Calculated properties

ordinary Si-Si bond with one extra Cl, near the interface of Si4O5N2 with Si(001), 1.0 Å deep in Si, measured from interface 1
functional: TASK
remark: one site in one model; a metastable level in HSE06; the defect moves or rebonds away from this site; its rebonding leaves an atom further out short of a bond; the same calculation in HSE06 missed its lab check
thermodynamic charge-state transition energy (+1/0) from the top of the silicon valence band: 0.40 eV

a Si vacancy with added H near the interface of Si3N4 on Si(001), 1.2 Å into the Si from interface 1
functional: DFT (r2SCAN)
remark: one site in one model; one charge is only metastable; the same calculation in HSE06 missed its lab check
thermodynamic charge-state transition energy (-2/-3) from the top of the silicon valence band: 2.11 eV

N on Si's site near the interface of nitrided SiO2 on Si(001), 2.6 Å deep in Si, measured from interface 1
functional: DFT (r2SCAN)
remark: one site in one model; includes a wider rearrangement of the stack; the same calculation in HSE06 missed its lab check
thermodynamic charge-state transition energy (0/-1) from the top of the silicon valence band: 0.27 eV

interstitial Si near the interface of HfO2/SiO2 on Si(001), 1.7 Å into the amorphous SiO2 from interface 2, the first interface of SiO2 with HfO2, bonded to 2 O at charge +2, bonded to 3 O + 1 Si at charge 0
functional: DFT (r2SCAN)
remark: one site in one model; one charge is only metastable; includes a wider rearrangement of the stack; the defect moves or rebonds away from this site; not converged with the cell's size; the same calculation in HSE06 missed its lab check
thermodynamic charge-state transition energy (+1/0) from the top of the silicon valence band: 1.25 eV

interstitial O near the Si(001)/HfO2 interface, 7.1 Å into the amorphous HfO2 from interface 2, the lower (001) face of Si against HfO2, bonded to 2 Hf + 1 O at charge 0, bonded to 3 Hf at charge -2
functional: hybrid DFT (HSE06)
remark: one site in one model; one charge is only metastable; includes a wider rearrangement of the stack; not converged with the cell's size; its depth differs with its charge; this method missed its lab check
thermodynamic charge-state transition energy (0/-2) from the top of the silicon valence band: -1.17 eV
E_CBM(Si) − ε(0/-2): 2.30 eV
(0/-2) charge transition level above the a-HfO2 VBM: 1.45 eV
depth of the (0/-2) defect level below the conduction band edge of amorphous HfO2: 4.10 eV

(V_N + 2H) defect near the interface of Si2N2O with the Si(001) substrate, 0.2 Å deep in Si, measured from interface 1
functional: TASK
remark: one site in one model; one charge is only metastable; the passivant doesn't stay bonded at the defect; the defect moves or rebonds away from this site; the same calculation in HSE06 missed its lab check
thermodynamic charge-state transition energy (+3/+2) from the top of the silicon valence band: -0.18 eV
thermodynamic charge-state transition energy (+3/+1) from the top of the silicon valence band: -0.89 eV
thermodynamic charge-state transition energy (+2/+1) from the top of the silicon valence band: -1.60 eV